Relaxed structures from a DFT study of Pt at the Σ5 (210)[001] symmetric tilt grain boundary in fcc Cu

They can include metastable forms and reference structures, such as a clean host or a free molecule. Learned potentials proposed many of the starting structures, and made any amorphous part.

A periodic cell (Cu179Pt), relaxed in r2SCAN with the first 30 atoms held:
180
Lattice="10.727 0 0 3.5757 7.9954 0 0 0 24.6857" pbc="T T T"
Cu 2.682 3.903 0
Cu 6.257 3.903 0
Cu 9.833 3.903 0
Cu 4.47 7.901 0
Cu 8.045 7.901 0
Cu 11.621 7.901 0
Cu 4.47 2.358 1.133
Cu 8.045 2.358 1.133
Cu 11.621 2.358 1.133
Cu 6.257 6.355 1.133
Cu 9.833 6.355 1.133
Cu 13.409 6.355 1.133
Cu 2.682 0.771 1.672
Cu 6.257 0.771 1.672
Cu 9.833 0.771 1.672
Cu 4.47 4.769 1.672
Cu 8.045 4.769 1.672
Cu 11.621 4.769 1.672
Cu 2.682 0.771 23.013
Cu 6.257 0.771 23.013
Cu 9.833 0.771 23.013
Cu 4.47 4.769 23.013
Cu 8.045 4.769 23.013
Cu 11.621 4.769 23.013
Cu 4.47 2.358 23.553
Cu 8.045 2.358 23.553
Cu 11.621 2.358 23.553
Cu 6.257 6.355 23.553
Cu 9.833 6.355 23.553
Cu 13.409 6.355 23.553
Cu 2.682 3.206 2.56
Cu 6.257 3.206 2.559
Cu 9.833 3.206 2.559
Cu 4.47 7.203 2.56
Cu 8.045 7.203 2.56
Cu 11.621 7.203 2.559
Cu 0.894 1.567 3.4
Cu 4.469 1.568 3.4
Cu 8.045 1.568 3.4
Cu 2.682 5.565 3.402
Cu 6.256 5.565 3.402
Cu 9.833 5.565 3.401
Cu 4.469 3.983 4.154
Cu 8.044 3.984 4.152
Cu 11.62 3.984 4.154
Cu 6.257 7.982 4.154
Cu 9.833 7.981 4.151
Cu 13.408 7.981 4.152
Cu 2.681 2.385 4.964
Cu 6.257 2.386 4.962
Cu 9.832 2.387 4.962
Cu 4.469 6.383 4.965
Cu 8.044 6.383 4.964
Cu 11.62 6.382 4.963
Cu 0.892 0.781 5.773
Cu 4.47 0.782 5.774
Cu 8.044 0.781 5.774
Cu 2.682 4.777 5.779
Cu 6.256 4.779 5.779
Cu 9.831 4.779 5.777
Cu 4.469 3.182 6.554
Cu 8.044 3.183 6.553
Cu 11.619 3.18 6.553
Cu 6.256 7.18 6.552
Cu 9.833 7.18 6.551
Cu 13.406 7.179 6.551
Cu 2.68 1.576 7.366
Cu 6.258 1.579 7.363
Cu 9.829 1.578 7.362
Cu 4.465 5.573 7.37
Cu 8.046 5.576 7.368
Cu 11.619 5.572 7.365
Cu 2.68 3.972 8.18
Cu 6.257 3.979 8.178
Cu 9.83 3.977 8.175
Cu 4.464 7.975 8.17
Cu 8.047 7.975 8.169
Cu 11.619 7.973 8.171
Cu 4.472 2.394 8.929
Cu 8.044 2.395 8.93
Cu 11.614 2.393 8.93
Cu 6.254 6.39 8.924
Cu 9.837 6.391 8.931
Cu 13.401 6.389 8.931
Cu 2.68 0.766 9.756
Cu 6.263 0.765 9.767
Cu 9.821 0.761 9.768
Cu 4.466 4.749 9.777
Cu 11.617 4.748 9.772
Cu 8.044 4.753 9.774
Cu 4.437 7.18 10.619
Cu 8.073 7.183 10.619
Cu 2.678 3.189 10.662
Cu 6.258 3.199 10.662
Cu 9.828 3.188 10.659
Cu 11.618 7.186 10.654
Cu 0.875 1.607 11.203
Cu 4.484 1.611 11.203
Cu 8.04 1.603 11.208
Cu 2.671 5.593 11.208
Cu 6.256 5.606 11.202
Cu 9.836 5.594 11.208
Pt 2.679 0.042 12.342
Cu 6.269 0.043 12.342
Cu 9.812 0.042 12.343
Cu 4.465 4.048 12.342
Cu 8.045 4.048 12.342
Cu 11.614 4.047 12.343
Cu 0.876 1.612 13.481
Cu 4.482 1.613 13.482
Cu 8.04 1.608 13.477
Cu 2.672 5.597 13.476
Cu 6.253 5.608 13.481
Cu 9.836 5.598 13.477
Cu 2.679 3.193 14.024
Cu 6.256 3.202 14.023
Cu 9.827 3.192 14.025
Cu 11.617 7.191 14.03
Cu 4.436 7.185 14.066
Cu 8.071 7.185 14.065
Cu 2.679 0.769 14.929
Cu 6.262 0.768 14.917
Cu 9.82 0.765 14.916
Cu 4.466 4.753 14.909
Cu 8.043 4.755 14.91
Cu 11.617 4.752 14.913
Cu 4.47 2.398 15.755
Cu 8.042 2.4 15.755
Cu 11.613 2.398 15.754
Cu 6.254 6.393 15.76
Cu 9.836 6.394 15.754
Cu 13.4 6.394 15.754
Cu 2.679 3.975 16.506
Cu 6.255 3.98 16.507
Cu 9.829 3.979 16.509
Cu 4.462 7.978 16.515
Cu 8.046 7.977 16.515
Cu 11.618 7.976 16.513
Cu 2.68 1.579 17.319
Cu 6.257 1.582 17.322
Cu 9.829 1.581 17.323
Cu 4.465 5.576 17.316
Cu 8.045 5.578 17.317
Cu 11.619 5.574 17.32
Cu 4.468 3.184 18.132
Cu 8.043 3.185 18.133
Cu 11.619 3.183 18.133
Cu 6.255 7.183 18.133
Cu 9.832 7.182 18.134
Cu 13.406 7.182 18.134
Cu 0.891 0.782 18.911
Cu 4.469 0.783 18.911
Cu 8.044 0.782 18.911
Cu 2.681 4.778 18.906
Cu 6.255 4.78 18.906
Cu 9.831 4.78 18.907
Cu 2.681 2.386 19.721
Cu 6.256 2.387 19.723
Cu 9.832 2.388 19.723
Cu 4.468 6.384 19.72
Cu 8.044 6.384 19.721
Cu 11.62 6.383 19.722
Cu 4.469 3.985 20.532
Cu 8.044 3.985 20.533
Cu 11.621 3.985 20.532
Cu 6.257 7.982 20.532
Cu 9.832 7.982 20.534
Cu 13.408 7.983 20.534
Cu 0.894 1.567 21.286
Cu 4.469 1.567 21.286
Cu 8.045 1.567 21.285
Cu 2.682 5.564 21.284
Cu 6.256 5.565 21.284
Cu 9.833 5.564 21.284
Cu 2.682 3.206 22.125
Cu 6.257 3.206 22.126
Cu 9.833 3.206 22.126
Cu 4.469 7.203 22.126
Cu 8.044 7.203 22.125
Cu 11.621 7.203 22.126

A periodic cell (Cu179Pt), relaxed in r2SCAN with the first 30 atoms held:
180
Lattice="10.727 0 0 3.5757 7.9954 0 0 0 24.6857" pbc="T T T"
Cu 2.682 3.903 0
Cu 6.257 3.903 0
Cu 9.833 3.903 0
Cu 4.47 7.901 0
Cu 8.045 7.901 0
Cu 11.621 7.901 0
Cu 4.47 2.358 1.133
Cu 8.045 2.358 1.133
Cu 11.621 2.358 1.133
Cu 6.257 6.355 1.133
Cu 9.833 6.355 1.133
Cu 13.409 6.355 1.133
Cu 2.682 0.771 1.672
Cu 6.257 0.771 1.672
Cu 9.833 0.771 1.672
Cu 4.47 4.769 1.672
Cu 8.045 4.769 1.672
Cu 11.621 4.769 1.672
Cu 2.682 0.771 23.013
Cu 6.257 0.771 23.013
Cu 9.833 0.771 23.013
Cu 4.47 4.769 23.013
Cu 8.045 4.769 23.013
Cu 11.621 4.769 23.013
Cu 4.47 2.358 23.553
Cu 8.045 2.358 23.553
Cu 11.621 2.358 23.553
Cu 6.257 6.355 23.553
Cu 9.833 6.355 23.553
Cu 13.409 6.355 23.553
Cu 2.681 3.203 2.56
Cu 6.258 3.203 2.561
Cu 9.833 3.203 2.562
Cu 4.469 7.2 2.559
Cu 8.045 7.201 2.56
Cu 11.621 7.2 2.559
Cu 0.892 1.562 3.4
Cu 4.47 1.563 3.4
Cu 8.046 1.563 3.402
Cu 2.68 5.559 3.4
Cu 6.258 5.561 3.401
Cu 9.832 5.56 3.404
Cu 4.468 3.977 4.152
Cu 8.046 3.977 4.155
Cu 11.618 3.976 4.155
Cu 6.255 7.976 4.153
Cu 9.834 7.976 4.154
Cu 13.407 7.974 4.153
Cu 2.679 2.379 4.962
Cu 6.259 2.378 4.964
Cu 9.832 2.376 4.968
Cu 4.467 6.375 4.962
Cu 8.045 6.376 4.962
Cu 11.62 6.374 4.963
Cu 0.89 0.771 5.777
Cu 4.468 0.772 5.773
Cu 8.045 0.77 5.78
Cu 2.678 4.768 5.777
Cu 6.258 4.767 5.774
Cu 9.832 4.764 5.787
Cu 6.254 7.167 6.548
Cu 9.834 7.168 6.55
Cu 4.469 3.17 6.55
Cu 8.046 3.166 6.559
Cu 11.616 3.167 6.558
Cu 13.407 7.168 6.552
Cu 2.679 1.566 7.362
Cu 6.256 1.562 7.367
Cu 9.831 1.559 7.375
Cu 4.468 5.562 7.361
Cu 8.043 5.559 7.361
Cu 11.618 5.563 7.365
Cu 2.68 3.965 8.175
Cu 6.254 3.961 8.173
Cu 9.831 3.957 8.191
Cu 4.468 7.96 8.176
Cu 8.039 7.954 8.162
Cu 11.62 7.958 8.182
Cu 4.466 2.379 8.928
Cu 8.027 2.371 8.941
Cu 11.634 2.375 8.939
Cu 6.253 6.373 8.928
Cu 9.826 6.382 8.923
Cu 13.411 6.378 8.931
Cu 2.697 0.74 9.754
Cu 6.229 0.729 9.765
Cu 9.835 0.721 9.791
Cu 4.469 4.741 9.766
Cu 8.024 4.766 9.768
Cu 11.632 4.77 9.772
Cu 2.691 3.19 10.653
Cu 6.239 3.177 10.653
Cu 4.481 7.164 10.651
Cu 8.021 7.182 10.653
Cu 11.622 7.167 10.658
Pt 9.831 3.158 10.753
Cu 0.967 1.536 11.221
Cu 7.97 1.534 11.221
Cu 4.458 1.593 11.211
Cu 2.696 5.598 11.212
Cu 6.245 5.582 11.214
Cu 9.817 5.654 11.222
Cu 6.232 0.035 12.346
Cu 9.837 0.045 12.347
Cu 4.465 4.042 12.347
Cu 2.689 0.032 12.351
Cu 7.992 4.072 12.373
Cu 11.664 4.086 12.371
Cu 0.894 1.616 13.482
Cu 4.464 1.603 13.479
Cu 8.04 1.613 13.482
Cu 2.69 5.612 13.481
Cu 6.243 5.604 13.484
Cu 9.829 5.606 13.49
Cu 2.687 3.2 14.035
Cu 6.242 3.194 14.037
Cu 9.831 3.199 14.005
Cu 4.468 7.201 14.03
Cu 8.037 7.186 14.031
Cu 11.62 7.195 14.016
Cu 2.679 0.765 14.911
Cu 6.254 0.76 14.907
Cu 9.829 0.766 14.908
Cu 4.465 4.765 14.923
Cu 8.037 4.758 14.914
Cu 11.624 4.763 14.912
Cu 4.466 2.4 15.754
Cu 8.043 2.401 15.751
Cu 11.617 2.403 15.751
Cu 6.252 6.401 15.755
Cu 9.831 6.398 15.754
Cu 13.406 6.402 15.754
Cu 2.679 3.981 16.511
Cu 6.254 3.98 16.511
Cu 9.831 3.98 16.497
Cu 4.466 7.981 16.508
Cu 8.043 7.979 16.505
Cu 11.618 7.979 16.503
Cu 2.679 1.582 17.318
Cu 6.256 1.581 17.316
Cu 9.831 1.582 17.317
Cu 4.466 5.581 17.321
Cu 8.043 5.579 17.316
Cu 11.619 5.579 17.316
Cu 4.468 3.186 18.132
Cu 8.045 3.185 18.13
Cu 11.618 3.185 18.131
Cu 6.256 7.185 18.132
Cu 9.831 7.184 18.13
Cu 13.406 7.184 18.132
Cu 0.892 0.783 18.907
Cu 4.469 0.783 18.906
Cu 8.043 0.783 18.906
Cu 2.679 4.781 18.908
Cu 6.257 4.781 18.907
Cu 9.831 4.78 18.902
Cu 2.68 2.387 19.721
Cu 6.257 2.388 19.72
Cu 9.832 2.387 19.721
Cu 4.469 6.386 19.721
Cu 8.045 6.385 19.72
Cu 11.619 6.384 19.72
Cu 4.469 3.985 20.532
Cu 8.045 3.985 20.531
Cu 11.619 3.985 20.532
Cu 6.258 7.983 20.532
Cu 9.832 7.983 20.531
Cu 13.407 7.983 20.532
Cu 0.894 1.567 21.284
Cu 4.47 1.567 21.284
Cu 8.044 1.567 21.283
Cu 2.681 5.565 21.284
Cu 6.258 5.565 21.284
Cu 9.833 5.564 21.283
Cu 2.682 3.205 22.125
Cu 6.258 3.206 22.125
Cu 9.833 3.205 22.125
Cu 4.47 7.203 22.125
Cu 8.045 7.203 22.125
Cu 11.62 7.203 22.125

A periodic cell (Cu179Pt), relaxed in r2SCAN with the first 30 atoms held:
180
Lattice="10.727 0 0 3.5757 7.9954 0 0 0 24.6857" pbc="T T T"
Cu 2.682 3.903 0
Cu 6.257 3.903 0
Cu 9.833 3.903 0
Cu 4.47 7.901 0
Cu 8.045 7.901 0
Cu 11.621 7.901 0
Cu 4.47 2.358 1.133
Cu 8.045 2.358 1.133
Cu 11.621 2.358 1.133
Cu 6.257 6.355 1.133
Cu 9.833 6.355 1.133
Cu 13.409 6.355 1.133
Cu 2.682 0.771 1.672
Cu 6.257 0.771 1.672
Cu 9.833 0.771 1.672
Cu 4.47 4.769 1.672
Cu 8.045 4.769 1.672
Cu 11.621 4.769 1.672
Cu 2.682 0.771 23.013
Cu 6.257 0.771 23.013
Cu 9.833 0.771 23.013
Cu 4.47 4.769 23.013
Cu 8.045 4.769 23.013
Cu 11.621 4.769 23.013
Cu 4.47 2.358 23.553
Cu 8.045 2.358 23.553
Cu 11.621 2.358 23.553
Cu 6.257 6.355 23.553
Cu 9.833 6.355 23.553
Cu 13.409 6.355 23.553
Cu 2.682 3.203 2.56
Cu 6.257 3.204 2.558
Cu 9.833 3.204 2.558
Cu 4.47 7.2 2.56
Cu 8.044 7.2 2.559
Cu 11.621 7.2 2.558
Cu 0.893 1.563 3.398
Cu 4.469 1.563 3.399
Cu 8.045 1.564 3.398
Cu 2.682 5.56 3.402
Cu 6.255 5.562 3.401
Cu 9.833 5.562 3.4
Cu 8.044 3.979 4.15
Cu 11.621 3.976 4.149
Cu 9.833 7.976 4.149
Cu 13.408 7.975 4.149
Cu 4.469 3.977 4.152
Cu 6.256 7.975 4.153
Cu 2.68 2.376 4.964
Cu 6.256 2.38 4.96
Cu 9.833 2.38 4.959
Cu 4.466 6.375 4.966
Cu 8.046 6.378 4.962
Cu 11.622 6.375 4.962
Cu 0.889 0.771 5.772
Cu 4.471 0.77 5.772
Cu 8.045 0.772 5.769
Cu 2.679 4.764 5.777
Cu 6.255 4.772 5.776
Cu 9.834 4.769 5.77
Cu 8.045 3.174 6.545
Cu 6.253 7.167 6.549
Cu 4.469 3.171 6.551
Cu 11.618 3.172 6.552
Cu 9.839 7.168 6.551
Cu 13.403 7.166 6.553
Cu 2.68 1.576 7.351
Cu 6.264 1.571 7.359
Cu 9.823 1.57 7.359
Cu 4.459 5.554 7.368
Cu 8.05 5.564 7.358
Cu 11.62 5.559 7.366
Cu 2.679 3.963 8.188
Cu 6.26 3.969 8.173
Cu 9.827 3.972 8.171
Cu 4.439 7.951 8.16
Cu 8.071 7.954 8.159
Cu 11.62 7.965 8.17
Cu 4.497 2.403 8.934
Cu 8.045 2.395 8.932
Cu 11.586 2.395 8.933
Cu 6.252 6.348 8.915
Cu 9.845 6.385 8.937
Cu 13.395 6.376 8.94
Pt 2.679 0.747 9.828
Cu 6.276 0.761 9.768
Cu 9.807 0.751 9.772
Cu 11.614 4.739 9.775
Cu 4.461 4.752 9.792
Cu 8.051 4.776 9.772
Cu 2.676 3.196 10.709
Cu 6.29 3.228 10.653
Cu 9.796 3.207 10.653
Cu 4.407 7.169 10.706
Cu 8.104 7.181 10.703
Cu 11.616 7.19 10.659
Cu 8.038 1.609 11.22
Cu 4.56 1.653 11.249
Cu 2.649 5.585 11.22
Cu 6.26 5.63 11.211
Cu 9.853 5.595 11.221
Cu 0.799 1.639 11.251
Cu 8.043 4.07 12.349
Cu 6.28 0.048 12.366
Cu 9.801 0.043 12.364
Cu 2.679 0.056 12.388
Cu 11.602 4.047 12.359
Cu 4.479 4.072 12.351
Cu 0.891 1.593 13.508
Cu 4.466 1.595 13.506
Cu 8.043 1.601 13.488
Cu 2.677 5.597 13.485
Cu 6.256 5.603 13.482
Cu 9.829 5.603 13.487
Cu 2.68 3.187 14.023
Cu 6.254 3.188 14.02
Cu 9.828 3.186 14.024
Cu 4.463 7.181 14.036
Cu 8.044 7.184 14.039
Cu 11.618 7.182 14.045
Cu 2.678 0.751 14.928
Cu 6.258 0.754 14.923
Cu 9.826 0.753 14.924
Cu 4.468 4.749 14.914
Cu 8.042 4.748 14.913
Cu 11.617 4.749 14.915
Cu 4.467 2.394 15.764
Cu 8.041 2.393 15.757
Cu 11.618 2.394 15.764
Cu 6.255 6.387 15.757
Cu 9.829 6.388 15.761
Cu 13.406 6.387 15.758
Cu 2.679 3.973 16.51
Cu 6.255 3.972 16.507
Cu 9.83 3.971 16.508
Cu 4.465 7.969 16.514
Cu 8.044 7.97 16.515
Cu 11.618 7.969 16.516
Cu 2.68 1.575 17.325
Cu 6.256 1.575 17.324
Cu 9.83 1.575 17.323
Cu 4.468 5.57 17.32
Cu 8.043 5.57 17.32
Cu 11.619 5.57 17.32
Cu 4.468 3.18 18.137
Cu 8.043 3.179 18.135
Cu 11.619 3.18 18.137
Cu 6.255 7.176 18.133
Cu 9.831 7.176 18.137
Cu 13.407 7.176 18.136
Cu 0.892 0.778 18.911
Cu 4.468 0.777 18.911
Cu 8.044 0.777 18.911
Cu 2.68 4.775 18.91
Cu 6.256 4.774 18.909
Cu 9.831 4.774 18.908
Cu 2.681 2.383 19.725
Cu 6.256 2.383 19.724
Cu 9.832 2.383 19.724
Cu 4.469 6.38 19.722
Cu 8.044 6.38 19.722
Cu 11.619 6.38 19.723
Cu 4.469 3.982 20.535
Cu 8.045 3.981 20.534
Cu 11.62 3.982 20.534
Cu 6.256 7.979 20.532
Cu 9.832 7.979 20.534
Cu 13.408 7.979 20.534
Cu 0.894 1.564 21.286
Cu 4.469 1.564 21.286
Cu 8.045 1.564 21.286
Cu 2.682 5.562 21.285
Cu 6.258 5.562 21.285
Cu 9.832 5.562 21.285
Cu 2.682 3.205 22.127
Cu 6.257 3.204 22.126
Cu 9.833 3.204 22.127
Cu 4.47 7.201 22.126
Cu 8.045 7.202 22.126
Cu 11.621 7.202 22.126

A periodic cell (Cu179Pt), relaxed in r2SCAN with the first 30 atoms held:
180
Lattice="10.727 0 0 3.5757 7.9954 0 0 0 24.6857" pbc="T T T"
Cu 2.682 3.903 0
Cu 6.257 3.903 0
Cu 9.833 3.903 0
Cu 4.47 7.901 0
Cu 8.045 7.901 0
Cu 11.621 7.901 0
Cu 4.47 2.358 1.133
Cu 8.045 2.358 1.133
Cu 11.621 2.358 1.133
Cu 6.257 6.355 1.133
Cu 9.833 6.355 1.133
Cu 13.409 6.355 1.133
Cu 2.682 0.771 1.672
Cu 6.257 0.771 1.672
Cu 9.833 0.771 1.672
Cu 4.47 4.769 1.672
Cu 8.045 4.769 1.672
Cu 11.621 4.769 1.672
Cu 2.682 0.771 23.013
Cu 6.257 0.771 23.013
Cu 9.833 0.771 23.013
Cu 4.47 4.769 23.013
Cu 8.045 4.769 23.013
Cu 11.621 4.769 23.013
Cu 4.47 2.358 23.553
Cu 8.045 2.358 23.553
Cu 11.621 2.358 23.553
Cu 6.257 6.355 23.553
Cu 9.833 6.355 23.553
Cu 13.409 6.355 23.553
Cu 2.684 3.203 2.557
Cu 6.257 3.203 2.558
Cu 9.831 3.202 2.557
Cu 4.47 7.202 2.561
Cu 8.044 7.201 2.559
Cu 11.622 7.199 2.561
Cu 0.893 1.563 3.401
Cu 4.472 1.562 3.399
Cu 8.042 1.56 3.398
Cu 2.684 5.561 3.399
Cu 6.256 5.562 3.4
Cu 9.83 5.559 3.397
Cu 8.041 3.976 4.149
Cu 11.62 3.978 4.142
Cu 4.473 3.977 4.152
Cu 6.258 7.977 4.154
Cu 9.832 7.971 4.153
Cu 13.406 7.973 4.156
Cu 2.688 2.376 4.956
Cu 6.258 2.375 4.962
Cu 9.824 2.375 4.956
Cu 4.472 6.378 4.964
Cu 8.043 6.375 4.96
Cu 11.618 6.37 4.963
Cu 0.892 0.769 5.775
Cu 4.476 0.768 5.776
Cu 8.037 0.764 5.778
Cu 2.687 4.771 5.77
Cu 6.259 4.768 5.775
Cu 9.823 4.772 5.769
Cu 11.618 3.186 6.506
Cu 4.479 3.171 6.553
Cu 8.034 3.17 6.553
Cu 6.261 7.165 6.552
Cu 9.829 7.163 6.559
Cu 13.405 7.16 6.554
Cu 2.709 1.558 7.347
Cu 9.801 1.552 7.349
Cu 6.256 1.563 7.374
Cu 4.478 5.562 7.369
Cu 8.036 5.567 7.37
Cu 11.616 5.568 7.366
Cu 2.711 3.996 8.166
Cu 6.258 3.962 8.186
Cu 9.797 3.996 8.166
Cu 4.472 7.927 8.171
Cu 8.044 7.965 8.185
Cu 11.614 7.958 8.189
Cu 4.469 2.387 8.946
Cu 8.042 2.38 8.946
Cu 6.262 6.374 8.943
Cu 9.822 6.389 8.945
Cu 13.408 6.382 8.941
Pt 11.617 2.389 8.953
Cu 2.698 0.724 9.809
Cu 9.813 0.72 9.815
Cu 6.251 0.753 9.783
Cu 4.471 4.749 9.79
Cu 8.041 4.742 9.788
Cu 11.613 4.799 9.797
Cu 2.691 3.193 10.713
Cu 6.254 3.188 10.669
Cu 9.817 3.185 10.718
Cu 4.474 7.168 10.68
Cu 8.045 7.182 10.672
Cu 11.606 7.183 10.68
Cu 4.476 1.597 11.225
Cu 8.027 1.594 11.225
Cu 2.681 5.607 11.224
Cu 6.262 5.596 11.223
Cu 9.817 5.598 11.227
Cu 0.894 1.563 11.29
Cu 2.686 0.032 12.369
Cu 6.249 0.04 12.36
Cu 9.825 0.036 12.369
Cu 4.47 4.043 12.354
Cu 8.035 4.037 12.356
Cu 11.618 4.055 12.369
Cu 0.892 1.581 13.533
Cu 4.467 1.587 13.491
Cu 8.04 1.587 13.49
Cu 2.678 5.583 13.491
Cu 6.256 5.585 13.49
Cu 9.828 5.584 13.491
Cu 2.68 3.175 14.03
Cu 6.253 3.176 14.031
Cu 9.828 3.175 14.029
Cu 4.466 7.17 14.033
Cu 8.045 7.172 14.036
Cu 11.614 7.171 14.033
Cu 2.688 0.742 14.928
Cu 6.254 0.744 14.921
Cu 9.821 0.742 14.928
Cu 4.467 4.742 14.919
Cu 8.042 4.741 14.92
Cu 11.617 4.739 14.921
Cu 4.468 2.385 15.76
Cu 8.04 2.384 15.759
Cu 11.618 2.388 15.776
Cu 6.255 6.381 15.76
Cu 9.83 6.38 15.76
Cu 13.405 6.38 15.759
Cu 2.681 3.965 16.513
Cu 6.254 3.965 16.513
Cu 9.828 3.964 16.514
Cu 4.467 7.964 16.51
Cu 8.045 7.962 16.516
Cu 11.615 7.961 16.515
Cu 2.682 1.568 17.326
Cu 6.256 1.567 17.324
Cu 9.829 1.568 17.325
Cu 4.468 5.565 17.323
Cu 8.042 5.564 17.323
Cu 11.619 5.563 17.322
Cu 4.469 3.174 18.137
Cu 8.042 3.173 18.137
Cu 11.619 3.175 18.143
Cu 6.255 7.171 18.136
Cu 9.832 7.169 18.137
Cu 13.407 7.171 18.135
Cu 0.892 0.772 18.91
Cu 4.469 0.772 18.912
Cu 8.043 0.772 18.912
Cu 2.681 4.77 18.911
Cu 6.256 4.77 18.912
Cu 9.831 4.769 18.911
Cu 2.681 2.379 19.725
Cu 6.256 2.378 19.725
Cu 9.831 2.378 19.725
Cu 4.468 6.376 19.724
Cu 8.044 6.376 19.724
Cu 11.62 6.376 19.723
Cu 4.469 3.979 20.535
Cu 8.044 3.978 20.535
Cu 11.62 3.979 20.537
Cu 6.256 7.976 20.534
Cu 9.832 7.976 20.534
Cu 13.408 7.976 20.534
Cu 0.894 1.562 21.286
Cu 4.469 1.562 21.286
Cu 8.045 1.562 21.286
Cu 2.682 5.56 21.286
Cu 6.257 5.56 21.286
Cu 9.833 5.56 21.286
Cu 2.682 3.203 22.127
Cu 6.257 3.203 22.126
Cu 9.832 3.203 22.126
Cu 4.47 7.201 22.126
Cu 8.045 7.2 22.126
Cu 11.621 7.2 22.126

A periodic cell (Cu180Pt), relaxed in r2SCAN with the first 30 atoms held:
181
Lattice="10.727 0 0 3.5757 7.9954 0 0 0 24.6857" pbc="T T T"
Cu 2.682 3.903 0
Cu 6.257 3.903 0
Cu 9.833 3.903 0
Cu 4.47 7.901 0
Cu 8.045 7.901 0
Cu 11.621 7.901 0
Cu 4.47 2.358 1.133
Cu 8.045 2.358 1.133
Cu 11.621 2.358 1.133
Cu 6.257 6.355 1.133
Cu 9.833 6.355 1.133
Cu 13.409 6.355 1.133
Cu 2.682 0.771 1.672
Cu 6.257 0.771 1.672
Cu 9.833 0.771 1.672
Cu 4.47 4.769 1.672
Cu 8.045 4.769 1.672
Cu 11.621 4.769 1.672
Cu 2.682 0.771 23.013
Cu 6.257 0.771 23.013
Cu 9.833 0.771 23.013
Cu 4.47 4.769 23.013
Cu 8.045 4.769 23.013
Cu 11.621 4.769 23.013
Cu 4.47 2.358 23.553
Cu 8.045 2.358 23.553
Cu 11.621 2.358 23.553
Cu 6.257 6.355 23.553
Cu 9.833 6.355 23.553
Cu 13.409 6.355 23.553
Cu 2.68 3.203 2.549
Cu 6.257 3.2 2.55
Cu 9.835 3.202 2.549
Cu 4.47 7.197 2.548
Cu 8.045 7.196 2.549
Cu 11.621 7.196 2.555
Cu 0.896 1.558 3.386
Cu 4.465 1.557 3.387
Cu 8.047 1.559 3.379
Cu 6.258 5.549 3.388
Cu 2.679 5.554 3.393
Cu 9.834 5.552 3.394
Cu 4.465 3.968 4.138
Cu 8.048 3.964 4.142
Cu 11.621 3.972 4.144
Cu 6.255 7.965 4.13
Cu 9.828 7.966 4.13
Cu 13.414 7.967 4.13
Cu 2.677 2.372 4.942
Cu 6.253 2.365 4.937
Cu 9.841 2.37 4.941
Cu 4.474 6.36 4.938
Cu 8.039 6.359 4.938
Cu 11.62 6.364 4.956
Cu 0.902 0.762 5.747
Cu 4.457 0.758 5.743
Cu 8.047 0.767 5.712
Cu 6.257 4.742 5.749
Cu 2.681 4.757 5.765
Cu 9.832 4.751 5.767
Cu 8.048 3.14 6.535
Cu 4.462 3.152 6.528
Cu 11.623 3.163 6.54
Cu 6.255 7.148 6.519
Cu 9.813 7.149 6.507
Cu 13.429 7.153 6.51
Cu 6.24 1.545 7.317
Cu 2.68 1.556 7.336
Cu 9.848 1.553 7.328
Cu 4.49 5.534 7.33
Cu 8.024 5.527 7.325
Cu 11.617 5.547 7.364
Cu 11.62 7.969 8.017
Cu 6.257 3.915 8.143
Cu 4.493 7.945 8.134
Cu 8.02 7.939 8.124
Cu 2.687 3.945 8.159
Cu 9.823 3.93 8.166
Cu 8.037 2.321 8.92
Cu 4.464 2.351 8.91
Cu 11.628 2.361 8.913
Cu 6.26 6.342 8.905
Cu 9.771 6.341 8.867
Cu 13.464 6.345 8.867
Cu 2.685 0.723 9.738
Cu 6.213 0.726 9.706
Cu 9.87 0.725 9.713
Cu 4.509 4.7 9.741
Cu 8.008 4.687 9.732
Cu 11.611 4.72 9.759
Cu 11.615 7.193 10.237
Cu 2.713 3.144 10.602
Cu 6.266 3.11 10.648
Cu 9.784 3.103 10.619
Cu 4.508 7.148 10.61
Cu 8.013 7.15 10.605
Cu 0.914 1.539 11.194
Cu 8.032 1.463 11.199
Cu 4.456 1.553 11.203
Cu 6.266 5.535 11.204
Cu 9.735 5.531 11.167
Cu 2.762 5.552 11.167
Cu 6.157 0.032 12.343
Cu 9.916 0.026 12.341
Cu 8.009 3.928 12.342
Pt 11.615 3.904 12.343
Cu 4.502 3.976 12.342
Cu 11.607 6.445 12.341
Cu 6.266 7.974 12.342
Cu 0.911 1.54 13.49
Cu 8.032 1.47 13.486
Cu 4.457 1.557 13.482
Cu 6.266 5.539 13.48
Cu 9.735 5.535 13.517
Cu 2.76 5.553 13.518
Cu 6.265 3.115 14.037
Cu 2.711 3.145 14.083
Cu 9.783 3.108 14.067
Cu 4.506 7.15 14.074
Cu 8.012 7.153 14.079
Cu 11.613 7.197 14.445
Cu 2.684 0.725 14.946
Cu 4.507 4.703 14.944
Cu 11.61 4.723 14.926
Cu 6.213 0.731 14.979
Cu 9.868 0.728 14.971
Cu 8.008 4.691 14.954
Cu 8.036 2.325 15.766
Cu 4.462 2.355 15.775
Cu 11.627 2.364 15.771
Cu 6.259 6.346 15.779
Cu 9.77 6.345 15.817
Cu 13.461 6.348 15.817
Cu 2.685 3.948 16.524
Cu 6.256 3.918 16.542
Cu 9.822 3.932 16.519
Cu 4.491 7.947 16.55
Cu 8.02 7.942 16.56
Cu 11.619 7.971 16.667
Cu 2.679 1.558 17.348
Cu 11.616 5.55 17.322
Cu 6.24 1.548 17.367
Cu 9.847 1.555 17.357
Cu 4.489 5.537 17.354
Cu 8.024 5.53 17.359
Cu 11.623 3.166 18.144
Cu 8.046 3.142 18.15
Cu 4.461 3.154 18.157
Cu 6.255 7.15 18.166
Cu 9.812 7.151 18.179
Cu 13.428 7.156 18.175
Cu 0.902 0.763 18.937
Cu 4.457 0.759 18.941
Cu 6.256 4.742 18.936
Cu 2.68 4.759 18.92
Cu 9.832 4.752 18.918
Cu 8.047 0.768 18.972
Cu 2.676 2.372 19.742
Cu 6.252 2.366 19.748
Cu 9.84 2.37 19.743
Cu 4.474 6.361 19.747
Cu 8.039 6.36 19.747
Cu 11.62 6.365 19.729
Cu 4.465 3.969 20.548
Cu 8.048 3.964 20.544
Cu 11.621 3.972 20.541
Cu 6.255 7.966 20.555
Cu 9.828 7.967 20.556
Cu 13.414 7.968 20.555
Cu 0.896 1.558 21.299
Cu 4.465 1.558 21.299
Cu 8.047 1.558 21.307
Cu 6.258 5.549 21.298
Cu 2.679 5.554 21.292
Cu 9.835 5.552 21.291
Cu 2.68 3.203 22.136
Cu 6.257 3.2 22.135
Cu 9.835 3.202 22.135
Cu 4.47 7.197 22.137
Cu 8.045 7.197 22.137
Cu 11.621 7.196 22.131
